Simulation summary

We ran r2SCAN+rVV10 on r2SCAN geometries on (111) cleavage through a layer of substitutional Ni on Rh sites in Rh in Fm-3m (nickel sheet concentration 4.0/nm², equivalent to 1 in every 4 primitive planar cells, neutral supercell, split at an interlayer distance of 2.19 Å) (remark: the same calculation in r2SCAN missed its lab check; r2SCAN probably overstates the clean faces' magnetism) and found that its change in relaxed ideal work of fracture per Ni atom (energy at the new surface minus that in the bulk, negative if embrittling) is -0.18 eV and its relative shift of the relaxed separation work from the pure-crystal value is -2.2 %.